First-principles data

At the transition-state theory on r2SCAN+rVV10 level, (dimethylamino)dimethyl(octyl)silane adsorbed on bare TiN(100) (1.78 nm² cell) (remark: not checked against measurements; crowded by its periodic images) shows a Arrhenius activation energy of molecular desorption (250 °C) of 1.83 eV, a log10 of the prefactor of molecular desorption in s⁻¹ (250 °C) of 21.5, a log10 of the rate constant of molecular desorption in s⁻¹ (150 °C) of -0.2, a log10 of the rate constant of molecular desorption in s⁻¹ (250 °C) of 3.9, a log10 of the rate constant of molecular desorption in s⁻¹ (350 °C) of 6.8 and a log10 of the rate constant of molecular desorption in s⁻¹ (450 °C) of 8.8.
At the transition-state theory on optB88-vdW//r2SCAN+rVV10 level, dimethylbis(methylcyclopentadienyl)hafnium adsorbed on clean Mo(110) (A = 1.12 nm² per cell) (remark: not checked against measurements; the adsorbed molecule has a nearly broken bond) shows a Arrhenius activation energy of molecular desorption (250 °C) of 2.02 eV, a log10 of the rate constant of molecular desorption in s⁻¹ (150 °C) of -4.1, a log10 of the rate constant of molecular desorption in s⁻¹ (250 °C) of 0.5, a log10 of the rate constant of molecular desorption in s⁻¹ (350 °C) of 3.6 and a log10 of the rate constant of molecular desorption in s⁻¹ (450 °C) of 5.8.
At the transition-state theory on HSE06-D3(BJ)//r2SCAN+rVV10 level, tris(cyclopentadienyl)lanthanum adsorbed on a full inhibitor layer of (dimethylamino)trimethylsilane (bound by SiMe3(NMe2) + H* → SiC3H9* + C2H7N; 2.5 per nm²) on a-HfO2 (6.7 OH/nm²) (A = 1.19 nm² per cell) (remark: not checked against measurements; one patch of a glass that a learned potential made; with estimated vibrations) shows a Arrhenius activation energy of molecular desorption (250 °C) of 1.12 eV, a log10 of the rate constant of molecular desorption in s⁻¹ (150 °C) of 4.2, a log10 of the rate constant of molecular desorption in s⁻¹ (250 °C) of 6.7 and a log10 of the rate constant of molecular desorption in s⁻¹ (350 °C) of 8.5.
According to transition-state theory on rev-vdW-DF2//r2SCAN+rVV10, WF6 adsorbed on a full inhibitor layer of acetylacetone (enol) (bound by Hacac → C5H7O2* + ½ H2; 2.7 per nm²) on clean W(110) (A = 1.48 nm² per cell) (remark: not checked against measurements; the adsorbed precursor is ionized, so this holds only at about one per cell; with estimated vibrations) has a Arrhenius activation energy of molecular desorption (400 °C) of 0.51 eV, a log10 of the rate constant of molecular desorption in s⁻¹ (250 °C) of 10.6, a log10 of the rate constant of molecular desorption in s⁻¹ (400 °C) of 11.7 and a log10 of the rate constant of molecular desorption in s⁻¹ (550 °C) of 12.4.
At the transition-state theory on HSE06-D3(BJ)//r2SCAN+rVV10 level, bis(2,4-dimethylpentadienyl)ruthenium adsorbed on a-Al2O3 (7.2 OH/nm²) (A = 2.22 nm² per cell) (remark: not checked against measurements; one patch of a glass that a learned potential made; the slab has a lower form) shows a Arrhenius activation energy of molecular desorption (250 °C) of 1.17 eV, a log10 of the rate constant of molecular desorption in s⁻¹ (150 °C) of 3.9, a log10 of the rate constant of molecular desorption in s⁻¹ (250 °C) of 6.6, a log10 of the rate constant of molecular desorption in s⁻¹ (350 °C) of 8.4 and a log10 of the rate constant of molecular desorption in s⁻¹ (450 °C) of 9.6.
According to transition-state theory on r2SCAN+rVV10, H2 adsorbed on a full inhibitor layer of butanoic acid (bound by nPrCOOH + OH* → C4H7O2* + H2O; 3.4 per nm²) on a-SiO2 (4.1 OH/nm²) (A = 1.45 nm² per cell) (remark: this method missed its lab check on layers' densities and losses; one patch of a glass that a learned potential made; the slab has a lower form) has a Arrhenius activation energy of molecular desorption (250 °C) of 0.00 eV, a log10 of the prefactor of molecular desorption in s⁻¹ (250 °C) of 12.8, a log10 of the rate constant of molecular desorption in s⁻¹ (150 °C) of 12.7, a log10 of the rate constant of molecular desorption in s⁻¹ (250 °C) of 12.7, a log10 of the rate constant of molecular desorption in s⁻¹ (350 °C) of 12.7 and a log10 of the rate constant of molecular desorption in s⁻¹ (450 °C) of 12.7.
According to transition-state theory on optB88-vdW//r2SCAN+rVV10, trimethoxy(propyl)silane adsorbed on β-Si3N4(0001) surface terminated with 6.0 OH nm⁻² and 6.0 NH nm⁻² (A = 1.50 nm² per cell) (remark: not checked against measurements; the slab has a lower form) has a Arrhenius activation energy of molecular desorption (250 °C) of 1.12 eV, a log10 of the rate constant of molecular desorption in s⁻¹ (150 °C) of 6.1, a log10 of the rate constant of molecular desorption in s⁻¹ (250 °C) of 8.7, a log10 of the rate constant of molecular desorption in s⁻¹ (350 °C) of 10.4 and a log10 of the rate constant of molecular desorption in s⁻¹ (450 °C) of 11.6.
At the transition-state theory on rev-vdW-DF2//r2SCAN+rVV10 level, bis(ethylbenzene)molybdenum adsorbed on OH-terminated 4H-SiC(0001) (one OH per surface Si atom) (A = 0.98 nm² per cell) (remark: not checked against measurements; an electron probably moves on adsorption; on the hexagonally stacked one of this polytype's two terraces) shows a Arrhenius activation energy of molecular desorption (250 °C) of 0.68 eV, a log10 of the rate constant of molecular desorption in s⁻¹ (150 °C) of 10.0, a log10 of the rate constant of molecular desorption in s⁻¹ (250 °C) of 11.6 and a log10 of the rate constant of molecular desorption in s⁻¹ (350 °C) of 12.6.